Simulation summary

1. Ba3Ce2O5F2 in I4/mmm: r2SCAN+U me* 0.89 m_e
2. La2GeO4(CO3) in No. 2: r2SCAN me* 12.00 m_e
3. Tl3Er2TmTe6 in No. 12: r2SCAN+rVV10 me* 0.52 m_e
4. Na2MgGeSe4 in No. 121: r2SCAN me* 0.50 m_e
5. CaLa2PdO6 in No. 14: r2SCAN me* 2.50 m_e
6. Rb3NbSe4 in I-43m: r2SCAN+rVV10 me* 1.10 m_e
7. Ba8SrB6N12 in No. 221: r2SCAN me* 0.48 m_e
8. LiCa2NpN4 in No. 139: r2SCAN me* 6.50 m_e
9. Ba4Sm2Cu2O9 in P-4n2: r2SCAN me* 3.30 m_e
10. Ba2YGaS5 in No. 36: r2SCAN+rVV10 me* 0.38 m_e
11. B2 table salt: r2SCAN me* 0.39 m_e
12. C5H6Br2N2 in Cmce: r2SCAN+rVV10 me* 7.60 m_e